First-principles data

When In7Ga8Al16IrO48 (space group P2) is calculated with hybrid DFT (HSE06), the net magnetic moment μ is 0.0 μB/atom.
We ran DFT (r2SCAN) on N10 Si3 Ti8 (space group R3m) and found that its net magnetic moment μ is 0.0 μB/atom.